1. amorphous In-Ga oxide (In:Ga = 1:2), Ga atom (bonded to 4 O at 1.80 to 1.87 Å) (the lower in coupling of 2 such), defect-free, quenched sample 8: DFT (r2SCAN) (remark: such values missed their lab check; a learned potential made the glass) ⁷¹Ga quadrupole coupling C_Q (eQV_zz/h) 13.4 MHz, asymmetry ηQ of the quadrupole coupling tensor 0.76
2. bare Ge(100), with buckled dimers (p(2×2)), W atom (bonded to 6 F, and to Ge of the surface) of intact adsorbed WF6, coverage 0.78 per nm²: r2SCAN ΔSCF on r2SCAN+rVV10 geometries (remark: not checked against measurements; partly dissociated, with a bond stretched by over 18%; less sure for a transition metal in a compound) W 4f7/2 initial-state shift vs. W bound to 6 F in WF₆(g) -1.92 eV
3. alpha-aluminium oxide [R3̄c], pair made of a Ge atom occupying an Al lattice site and a Ge atom occupying an Al lattice site (GeAl–GeAl), charge -1, spin 1/2, about C1 symmetry, nucleus: O with 3 Al at 1.83 to 1.94 Å and 1 Ge at 2.05 Å, 2.05 Å from the atom with the most spin: hybrid DFT (HSE06) (remark: this charge is never the stable one) ¹⁷O A-tensor eigenvalue of smallest magnitude -110 MHz, intermediate-magnitude principal value of the ¹⁷O hyperfine tensor -110 MHz, largest-magnitude principal value of the ¹⁷O hyperfine tensor -171 MHz, core-polarization contribution to the ¹⁷O isotropic hyperfine coupling constant 15.1 MHz
4. diamond cubic Si [Fd-3m], Au on Si's site next to interstitial vanadium (V, which isn't a vacancy), charge +1, spin 1/2, about C2v symmetry, nucleus: Au with 4 Si at 2.40 to 2.46 Å and 1 V at 2.75 Å, part of the defect, 2.75 Å from the atom with the most spin: hybrid DFT (HSE06) (remark: transition-metal guests' couplings missed their lab check; the ground state is unsure; may be spin-contaminated; rough, as it's sensitive to the k-mesh; the orbital term is left out, and may be large) ¹⁹⁷Au isotropic hyperfine coupling constant 50.1 MHz, axial hyperfine constant b of the ¹⁹⁷Au nucleus (where A∥ = a + 2b) -11.8 MHz
5. N on Si's site with added H near the SiO₂/Si(001) interface, model 2, Si side of interface 1, d = 3.1 Å: HISS (remark: one site in one model; not checked against measurements) passivation reaction energy referenced to molecular H₂ (EF at Si mid-gap, negative = exothermic) -0.93 eV
6. HfO₂/SiO₂ dielectric stack on the (001) surface of Si₀.₇₅Ge₀.₂₅ constrained in plane to the Si lattice constant, Si atom (bonded to 1 H at 1.49 Å, 2 Si at 2.35 to 2.36 Å and 1 Ge at 2.40 Å; bonded to the added H; 1.5 Å into the Si0.75Ge0.25 from the Si0.75Ge0.25/SiO2 interface at the channel's upper face) at a Si vacancy with added H (charge 0; spin moment 1 μB; 2.7 Å into the Si0.75Ge0.25 from the Si0.75Ge0.25/SiO2 interface at the channel's upper face) in a stack: PBEsol ΔSCF on HSE06 geometries (remark: atoms' shifts narrowly missed their lab check; one small model of the interface; the alloy is an ordered stand-in; the frozen core made Si's shifts 12% too large in test molecules) Si 2p initial-state shift with respect to the average binding energy in the interior of the Si₀.₇₅Ge₀.₂₅ without the defect -0.42 eV, final-state shift ΔE_fin(Si 2p) relative to the defect-free Si₀.₇₅Ge₀.₂₅ interior mean 0.24 eV
7. isolated-molecule (gas-phase) reaction Al(CH₃CH(CH₃)O)(CH₃)₂ + PH₃ → Al(CH₃CH(CH₃)O)(CH₃)(PH₂) + CH₄: PW6B95-D3(BJ)//ωB97X-D3(BJ) (remark: the same calculation in ωB97M-V missed its lab check on activation energies) activation enthalpy at 298 K relative to the separated reactants on the singlet surface 93.3 kJ/mol
8. amorphous ternary oxide containing indium and zinc in a mole ratio of 1 to 3, O atom (bonded to 1 In and 3 Zn; 2.81 Å from the defect) at an O vacancy with one H 4.1 Å away (charge -1; as H on metal; the missing O was bonded to 1 In and 3 Zn; the metals nearest to the vacant site are In at 1.4 Å, Zn at 1.8 Å, Zn at 2.1 Å, Zn at 2.7 Å and Zn at 3.3 Å): HSE06 on r2SCAN geometries (remark: such values missed their lab check; a learned potential made the glass; it may ionize in a larger cell; metals trap two of the electrons, and in HSE06 such forms are almost never as stable as charge +1) ¹⁷O quadrupolar coupling constant C_Q 3.27 MHz
9. near-interface Ga vacancy, Al₂O₃ on As-terminated (001) In₀.₅Ga₀.₅As, site 8.3 Å inside In₀.₅Ga₀.₅As from interface 1, where the upper (001) face of In₀.₅Ga₀.₅As, terminated by As, meets Al₂O₃, with 4 As nearest neighbours: TASK (remark: one site in one model; a metastable level in HSE06; the defect moves or rebonds away from this site; not converged with the cell's size; the same calculation in HSE06 missed its lab check) (+1/0) charge transition level above the VBM of In₀.₅Ga₀.₅As 0.77 eV
10. heavily doped SiGe (F-43m) with 1.56% substitution of Ge by V ([V] = 3.7×10²⁰ cm⁻³), chemically ordered alloy, periodic neutral impurities, r2SCAN lattice of the undoped host, spin-orbit coupling neglected: LAK on r2SCAN geometries (remark: the same calculation in HSE06 missed its lab check) computed change in Eg on adding as many holes to the undoped host in jellium 0.007 eV, hole optical effective mass (undoped host, same hole concentration, jellium background) 0.314 mₑ, unscreened plasmon energy of the undoped host at matched hole density in a homogeneous neutralizing background 1.27 eV
11. LaF3(0001), ligand transfer F* + B(OCH3)3 → OCH3* + BF(OCH3)2, which hands OCH3 to a top La atom (originally bonded to 9 F), 1.33 nm² cell: rev-vdW-DF2//r2SCAN+rVV10 (remark: not checked against measurements) adsorption energy of the reactant in the initial state, negative when bound -0.96 eV, reaction energy with products still adsorbed, relative to the separated reactants -0.57 eV
12. amorphous ternary oxide containing indium and zinc in a mole ratio of 1 to 2, O atom (bonded to 1 In and 3 Zn; 3.98 Å from the defect) at interstitial H (charge +1; as a hydroxyl; nearest metals Zn at 2.3 Å, Zn at 2.4 Å, Zn at 2.5 Å, In at 2.6 Å and Zn at 2.7 Å): LAK on r2SCAN geometries (remark: such values missed their lab check; a learned potential made the glass; includes a lasting rearrangement of the glass) ¹⁷O quadrupolar coupling constant C_Q -1.51 MHz
13. HF/H₃O⁺ etching step that cleaves the Si-H bond of SiF₃-H in aqueous solution, extra explicit H2O: 3, etchant: 1 mol/L, preassociated, mechanism: associative: ωB97M-V/C-PCM//B3LYP-D4 (remark: this method missed its lab check) ΔG‡(25 °C, largest rise from reactants or any earlier minimum) 94.0 kJ/mol, lg(k/s⁻¹) per bond from Eyring theory at 25 °C and c(preassociated etchant) = 1 mol/L -3.7
14. amorphous phase of In-Ga-Zn-O with 5:1:6 cation stoichiometry, In atom (bonded to 5 O; 2.76 Å from the defect) at an O vacancy holding two H (charge +2; as one H on metal and a hydroxyl; the missing O was bonded to 1 In and 2 Zn; nearest metals Zn at 1.9 Å, Zn at 2.0 Å, In at 2.2 Å, Zn at 2.7 Å and Zn at 3.1 Å): DFT (r2SCAN) (remark: such values missed their lab check, which had only other elements; a learned potential made the glass) C_Q(¹¹⁵In) -171 MHz, asymmetry ηQ of the quadrupole coupling tensor 0.54
15. Os [P63/mmc], dissolved Re: optB86b-vdW on r2SCAN geometries (remark: the same calculation in r2SCAN missed its lab check on differences between solutes) equilibrium Ea for diffusion via vacancies, from the ground-state site 6.44 eV
16. amorphous InGaZn₄O₇ with an amorphous Al₂O₃ overlayer, O atom (bonded to 3 Al at 1.78 to 1.85 Å; 5.7 Å from the defect's centre; 2.4 Å into the amorphous Al2O3 from the interface) at interstitial O (charge -2; 0.3 Å into the amorphous Al2O3 from the interface) in a stack: r2SCAN ΔSCF on HSE06 geometries (remark: atoms' shifts narrowly missed their lab check; one small model of the interface; includes a wider rearrangement of the stack; atoms move off their sites) defect-induced shift in the O 1s binding energy of the same atom -0.38 eV
17. m-zirconium oxide, pair made of a Nb atom occupying a Zr lattice site and a H interstitial (Nb_Zr–Hᵢ), lowest-energy structure taken separately for each charge: hybrid DFT (HSE06) (remark: not checked against measurements) relaxation volume in charge state -1 with the Fermi level at the valence band maximum -0.2 Å³, charge-state -1 relaxation volume, Fermi level pinned to the conduction band edge 0.3 Å³
18. OH⁻ attack on the Si–N bond of Si(SiH₃)₂(NH₂)–NHSiH₃ (SiRN cluster model) in water, 3 added explicit waters, c(etchant) = 1 mol/L, along the associative path: ωB97M-V/C-PCM//B3LYP-D4 (remark: this method missed its lab check; the change with temperature is unreliable; ωB97M-V's Si-N barriers are far below those from measured etch rates) log10 of the reaction rate per bond in 1/s from the Eyring equation at 80 °C with 1 M etchant 4.0
19. hydroxylated anatase TiO2(001), with 4.7 terminal OH per nm², etch step *Ti + *OH + HCl(g) → *Ti-Cl + H2O(g) (HCl turning OH into H2O), 1.28 nm² cell: HSE06-D3(BJ)//r2SCAN+rVV10 (remark: not checked against measurements) E(TS) − E(adsorbed state) 0.53 eV, energy of the TS referenced to the separated reactants -0.01 eV, reverse barrier from the adsorbed products 0.38 eV
20. zincblende gallium(III) phosphide [F4̄3m], Mn atom occupying a Ga lattice site (MnGa), μ_tot(q = 0) = 4 μB, μ_tot(q = -1) = 5 μB: hybrid DFT (HSE06) mass-weighted displacement ΔQ between charge states 0 and -1 1.30 amu^½ Å, largest shift in atomic position between the relaxed 0 and -1 charge states 0.05 Å
21. Ta [Im-3m], randomly placed Sn atoms on Ta sites, 12.0 per 100 lattice sites, atoms at rest, averaged over directions: PBEsol + Kubo-Greenwood residual resistivity ρ0 78.9 μΩ-cm, concentration-normalised residual resistivity of the defects 6.6 μΩ cm per % of sites
22. amorphous Ga-Zn oxide (Ga:Zn = 1:2), O atom (bonded to 3 Zn; 3.36 Å from the defect) at an O vacancy (charge +2; the missing O was bonded to 1 Ga and 3 Zn; nearest metals Ga at 2.1 Å, Zn at 2.4 Å, Zn at 2.4 Å, Zn at 2.6 Å and Zn at 3.3 Å): DFT (r2SCAN) (remark: such values missed their lab check; a learned potential made the glass; includes a lasting rearrangement of the glass) ¹⁷O quadrupolar coupling constant C_Q -2.72 MHz, asymmetry ηQ of the quadrupole coupling tensor 0.78
23. CHCHCCO/Ir(100): optB88-vdW//rev-vdW-DF2 (remark: the same calculation in rev-vdW-DF2 missed its lab check) formation energy taking CH₄(g), H₂O(g) and H₂(g) as reference states 3.80 eV
24. amorphous ternary oxide containing indium and gallium in a mole ratio of 2 to 1, O atom (neighbours In at 2.08 Å (which has 5 O), In at 2.10 Å (6 O), In at 2.24 Å (6 O); 2.49 Å from the defect) at an O vacancy (charge 0; the missing O was bonded to 4 In; nearest metals In at 1.9 Å, In at 2.1 Å, In at 2.2 Å, In at 2.6 Å and In at 3.6 Å), convolved with a 1 eV broadening function, energies calibrated on the observed peak of ZnO: r2SCAN with a full core hole (remark: not checked against measurements; a learned potential made the glass; it may ionize in a larger cell) oxygen K-edge photoabsorption cross section at peak 1 of 3 1.21 Mb, O K-edge XAS intensity at the top of peak 2 of 3 (as a cross section) 0.60 Mb, O K-edge XANES intensity at the top of peak 3 of 3 (as a cross section) 0.59 Mb
25. bare Cu(111), C atom (bonded to 3 H and Al) of intact adsorbed AlMeCl2, coverage 1.14 per nm²: r2SCAN on r2SCAN+rVV10 geometries ground-state q_Bader(C) -0.73 e, Bader charge of C with the core hole (hole charge included) -1.38 e, core-hole-induced increase in the adsorbate's Bader electron count (overestimates CT) 0.51
26. hexagonal NbN (niobium mononitride) [P6̄m2], Rh atom occupying a Nb lattice site (RhNb): optB86b-vdW on r2SCAN geometries (remark: not checked against measurements) defect formation energy of dissolved Rh, chemical potentials fixed by bulk Rh and bulk Nb 3.72 eV
27. pristine (001) facet of m-HfO₂, surface Hf atom (bonded to 6 O; 0.8 Å below the adsorbate-free surface's top heavy atom) beside intact adsorbed CO, θ = 0.95 nm⁻²: HSE06 ΔSCF on r2SCAN+rVV10 geometries (remark: its lab check passed, but had no case like this; the surface is metastable, as it has a lower form; a bond of the surface opens; less sure for a transition metal in a compound) XPS chemical shift of Hf 4f7/2 from the substrate component 0.19 eV
28. 4H-carborundum [P6₃mc], pair made of a Ti atom occupying a Si lattice site and a H interstitial (Ti_Si–Hᵢ), at a cubic (k) Si lattice site, total spin moment 0 μB in the +1 charge state and 1 μB in the 0 charge state: DFT (r2SCAN) (remark: one charge is never the lowest (negative U); one vibration describes it poorly; the carrier changes its orbital on the way; such barriers missed their lab check, and real ones can be far lower) Marcus barrier for electron capture in charge state +1 0.02 eV, Marcus hole-capture barrier, q = 0 0.71 eV
29. β-trisilicon tetranitride [P6₃/m], pair made of a Ti atom occupying a Si lattice site and a H interstitial (Ti_Si–Hᵢ), total magnetic moment 1 μB for q = 0 and 0 μB for q = -1, metastable configuration at q = -1: DFT (r2SCAN) (remark: a lower electronic state was found; such values missed their lab check) luminescence band width at 0 K for capture of a hole by the defect with charge -1 0.64 eV
30. B diffusion along the Σ13 (510)[001] symmetric tilt grain boundary in bcc Mo: DFT-PBEsol (remark: the same calculation in r2SCAN missed its lab check) activation energy for migration of interstitial B along [001] 2.81 eV, activation energy for migration of interstitial B along [15̄0] 3.77 eV
31. zincblende gallium(III) arsenide [F4̄3m], pair made of an As antisite on the Ga site and a B atom occupying a Ga lattice site (AsGa–BGa), charge +2, Cs symmetry, local vibrational mode: the 3rd highest of 3: DFT (r2SCAN) mode kinetic energy fraction on the defect B 0.93, squared amplitude of the normalised mass-weighted eigenvector on one As atom at a distance of 2.19 Å from the defect B 0.02, vibration angle of the defect's B atom from a ⟨110⟩ direction 9 deg
32. the reaction SiIN(C(CH3)(NCH3))(CH3)* → SiN(C(CH3)(NCH3))(CH3)* + I* on Co/Si-terminated CoSi2(110): rev-vdW-DF2 (remark: this method missed its lab check; the barrier may be too low, as DFT didn't follow the whole path) transition-state energy relative to the adsorbed reactant 0.30 eV